Calculated properties

* tetragonal P42/nmc HfO2 with Mg substituting 9.38% of the cation sites and charge-compensating vacancies on 4.69% of the O sites, stress-free, one quasi-random Hf29Mg3O61 cell: hybrid DFT (HSE06) (remark: not checked against measurements; the tetragonal cell is distorted, and is tetragonal only on average; nearer to cubic than to tetragonal) smallest pseudocubic lattice constant 5.081 Å, bpc (apc ≤ bpc ≤ cpc) 5.084 Å, largest pseudocubic lattice parameter 5.103 Å
* HfO2 in the monoclinic P21/c structure, Si content 3.12% of cation sites, uncompensated oxygen-vacancy content 1.56% of oxygen sites, stress-free, one quasi-random Hf31SiO63 cell: DFT-PBEsol (remark: not checked against measurements) smallest pseudocubic lattice constant 5.111 Å, bpc (apc ≤ bpc ≤ cpc) 5.157 Å, largest pseudocubic lattice parameter 5.290 Å
* non-polar orthorhombic (Pbcn) HfO2 with Al on 6.25% of the cation sites and compensating vacancies on 1.56% of the O sites, with the dopants filling adjacent cation planes in turn, normal to the polar phase's b axis, stress-free, Hf30Al2O63 cell: DFT (r2SCAN) (remark: not checked against measurements) smallest pseudocubic lattice constant 4.890 Å, bpc (apc ≤ bpc ≤ cpc) 5.191 Å, largest pseudocubic lattice parameter 5.695 Å
* orthorhombic antipolar polymorph of HfO2 with Pbca symmetry, clamped to the polar phase's (011) plane at +1% biaxial strain, in its own lowest orientation: DFT (LDA) (remark: not checked against measurements) smallest pseudocubic lattice constant 4.951 Å, bpc (apc ≤ bpc ≤ cpc) 5.011 Å, largest pseudocubic lattice parameter 5.234 Å